Calculated properties

crystal, symmetry, system, theory, remark, result
Al2Ga3InN6, C222, -, r2SCAN meta-GGA, -, lowest zone-center optical phonon frequency (negative if imaginary) 150.4 cm-1; one-third of the trace of the high-frequency dielectric tensor 5.298; direction-averaged n(0) 2.302
C7H13Cl2N, P212121, -, PET-OMAD-S+D3(BJ) (machine-learned potential), -, lowest zone-center optical phonon frequency (negative if imaginary) 33.73 cm-1
Mo6Ti, Fmmm, -, EAM (force field), -, lowest zone-center optical phonon frequency (negative if imaginary) 60.07 cm-1
Fe2Co3Ge, C2/m, -, PET-OMat-S (machine-learned potential), -, lowest zone-center optical phonon frequency (negative if imaginary) 111.2 cm-1
PtIrGe2Si2, R-3m, -, MACE-MPA-0 (machine-learned potential), -, lowest zone-center optical phonon frequency (negative if imaginary) 52.85 cm-1
Ag5Cu4, I4/mmm, -, SevenNet-0 (machine-learned potential), -, lowest zone-center optical phonon frequency (negative if imaginary) 51.76 cm-1
CuCoAgIr, P3m1, -, SevenNet-l3i5 (machine-learned potential), -, lowest zone-center optical phonon frequency (negative if imaginary) 52.45 cm-1
PtRuGe2Si2, R-3m, -, SevenNet-l3i5 (machine-learned potential), -, lowest zone-center optical phonon frequency (negative if imaginary) 32.43 cm-1
SnHf2S5Se, P3m1, -, PET-OMat-S+D3(BJ) (machine-learned potential), -, lowest zone-center optical phonon frequency (negative if imaginary) 22.10 cm-1
barium cuprate (BaCuO2), Cmmm, -, HSE06 hybrid DFT, -, lowest zone-center optical phonon frequency (negative if imaginary) -199.9 cm-1
CuHg7, I4/mmm, -, r2SCAN meta-GGA, doubtful: it relaxed to a cell whose proportions differ from the given one's by over 8%, lowest zone-center optical phonon frequency (negative if imaginary) -49.58 cm-1
PtTaGe, Pnma, -, DFT (PBEsol), -, lowest zone-center optical phonon frequency (negative if imaginary) 32.95 cm-1
CrMn2Pt, Fm-3m, -, PET-OMat-S (machine-learned potential), -, lowest zone-center optical phonon frequency (negative if imaginary) 152.7 cm-1
LaYSiN2O2, P3m1, -, SevenNet-0 (machine-learned potential), -, lowest zone-center optical phonon frequency (negative if imaginary) 91.94 cm-1
MgZnS2, P-4m2, +1.5% biaxial strain in the (001) plane, vdW-DF3-opt2, -, lowest zone-center optical phonon frequency (negative if imaginary) 104.4 cm-1
ZnNi2Si2, C2/m, -, DFT (PBEsol), -, lowest zone-center optical phonon frequency (negative if imaginary) 78.64 cm-1